Q: What does r²SCAN-L give for Mo4W5Ta (space group P4/mmm, No. 123) (remark: doubtful)?
A: The DOS near EF (about ±0.2 eV) is 0.537 states/eV per atom.

Task: estimate the SOGGA result for Au2GeO3 (space group Imm2, No. 44).
Answer: DOS near EF (about ±0.2 eV) 0.141 states/eV per atom